Computed values

Q: What does HSE06 on r2SCAN geometries give for an In atom (bonded to 5 O; 3.06 Å from the defect) at interstitial H (charge +1; as a hydroxyl; nearest metals In at 2.6 Å, Zn at 2.7 Å, In at 2.8 Å, Ga at 3.0 Å and In at 3.1 Å) in a-InGaZnO4 (low density, 5.53 g/cc) (remark: such values missed their lab check, which had only other elements; a learned potential made the glass)?
A: The QCC C_Q for In-115 is -245 MHz.